First-principles data

According to HSE06, as a correction to r2SCAN, triclinic PbLa6O20P4 (-211) [No. 2] (against: InP) (remark: about 1.1 eV less on a face of like energy) has an ionisation energy by HSE06 of 7.21 eV and an electron affinity by HSE06 of 1.43 eV.